Simulation summary

crystal, case, method, remark, "formation energy E^f[X^q] of the lowest-energy site, q = +2 [eV]"
an O vacancy in amorphous InGaZnO4 of low density (5.53 g/cm³), "168-atom sample no. 7, Fermi level at the conduction band minimum, against ½O2", HSE06, a learned potential made the glass; not checked against measurements, 2.31